At the PET-MAD-S 1.6 (machine-learned potential) level, tetragonal TlKH<sub>2</sub>I<sub>4</sub> [#97] shows an enthalpy of formation of -0.74 eV/atom.
According to PBEsol, orthorhombic CdPb<sub>2</sub>S<sub>3</sub> [#71] has an enthalpy of formation of -0.54 eV/atom.